- orthorhombic PtCdSn (Pnma, no. 62): DFT (r2SCAN) mean atomic volume 20.4 Å³/atom